Computed values

Crystal & Space group & System & Functional & Calculated E$_{gap}$ [eV] \\
\hline
Li$_2$ClI & R$\bar{3}$m & under biaxial strain of -1.2% in the (10$\bar{1}$0) plane & HSE06@PBE & 4.23 \\